Simulation summary

Formula & Symmetry & System & Theory & Result \\
\hline
tetragonal Be1 Li2 Se4 Si1 & I-4, tetragonal & - & HSE06 hybrid DFT & calculated band gap 3.6 eV \\
monoclinic Cd2 Mg1 Se3 & Cc, monoclinic & - & HSE06 hybrid DFT & mean distance from Cd to its 4 nearest neighbours 2.659 Å; mean distance from Mg to its 4 nearest neighbours 2.580 Å \\
rhombohedral Li2 Ni1 O2 & R-3m, rhombohedral & - & DFT (PBEsol) & formation energy -1.3 eV per atom \\
cubic Ga1 Ir1 Ru1 V1 & F-43m, cubic & P = 4.5 GPa & DFT-LDA & volume 13 Å³ per atom \\